crystal  symmetry  case  functional  remark  energy of formation [eV/atom]
NiGe  P63/mmc  -  LAK  doubtful: it includes the strain energy of another functional's geometry  -0.09
Ag5CuSn2 intermetallic  #25  -  rSCAN  doubtful: it includes the strain energy of another functional's geometry  0.05
TiPtS2Se2  P3m1  -  optB88-vdW  doubtful: it includes the strain energy of another functional's geometry  -0.87
HfNbN2 (hafnium niobium nitride)  #59  -  DFT (r2SCAN)  doubtful: it includes the strain energy of another functional's geometry  -1.65
rutile TaO2  P42/mnm  -  DFT (r2SCAN)  doubtful: it includes the strain energy of another functional's geometry  -2.83
TeMo3O12  #6  -  DFT (PBE)  doubtful: it includes the strain energy of another functional's geometry  -1.41
NbReSe3Te  #156  -  rVV10  -  -0.30
AuHg3  Pm-3m  -  DFT (PBEsol)  -  0.10
BaAl2TiO6 (barium aluminum titanium oxide)  #121  -  DFT (r2SCAN)  doubtful: it includes the strain energy of another functional's geometry  -2.97
Ta3V3B8 (tantalum vanadium boride)  #8  -  DFT-LDA  doubtful: it includes the strain energy of another functional's geometry  -0.82
Ge5Si7  #8  -  DFT (PBEsol)  -  0.02
TiTe (titanium telluride)  #225  -  SevenNet-0 (machine-learned potential)  not the ground state  -0.51
CsCoPO4  #4  -  PBE+U  -  -2.39
TaW4N5  P-6m2  -  PET-OMat-S (machine-learned potential)  -  -0.40
Zn4S2SeTe  #156  P3m1-type order, 10% pairs of dissimilar atoms  DFT (PBE)  doubtful: it includes the strain energy of another functional's geometry  -0.64
CoVO4 (cobalt vanadium oxide)  #65  -  DFT (PBEsol)  -  -1.82